First-principles data

GGA-PBEsol predicts that La-doped wurtzite GaN with La on 8.33% of cation sites ((0001) film at -2% biaxial strain, one quasi-random Ga44La4N48 cell, lowest unconstrained path found for polarization reversal in 48 formula units) (remark: not checked against measurements) has a ΔEsw (switching barrier) of 87.4 meV per formula unit. r2SCAN+rVV10 predicts that the reaction O-H* + Mo(NMe2)4 → O-Mo(NMe2)3* + HNMe2 (Mo(NMe2)4 = tetrakis(dimethylamido)molybdenum) at a full inhibitor layer of acetic acid (bound by AcOH + OH* → C2H3O2* + H2O; 3.4 per nm²), less one molecule per cell, on amorphous SiO₂ with 4.1×10¹⁴ OH/cm² (1.45 nm² cell) (remark: not checked against measurements; one patch of a glass that a learned potential made; the slab has a lower form) has an E(adsorbed products) − E(separated reactants) of -1.46 eV and a reaction energy from the separated reactants to the separated products of -0.49 eV.